First-principles data

Within DFT-r2SCAN, an O atom (bonded to 1 In, 1 Ga and 2 Zn; 3.62 Å from the defect) at interstitial H (charge +1; as a hydroxyl; nearest metals Zn at 2.4 Å, Zn at 2.5 Å, Ga at 2.6 Å, In at 2.8 Å and Zn at 2.8 Å) in amorphous phase of InGaZnO4 (270 K/ps quench) (remark: not checked against measurements; a learned potential made the glass; includes a lasting rearrangement of the glass; without the cell's charged background, about 0.2 eV higher per unit of positive charge; with the core hole its sign may differ) is found to have an initial-state O 1s binding energy relative to the average for oxygen in the defect-free film of 0.09 eV and a ΔEB(O 1s, initial state) with respect to the same site in the defect-free cell of 0.05 eV.